DFT-PBEsol predicts that Sc2NiAl [Pmm2] has a transverse acoustic velocity vT in polycrystalline form of 3.173 km/s and a Debye temperature from elastic constants of 407.5 K.

PET-OMAD-S (machine-learned potential) predicts that CuAgCdGeTe4 [I-4] has a transverse acoustic velocity vT in polycrystalline form of 1.645 km/s and a Debye temperature from elastic constants of 177.8 K.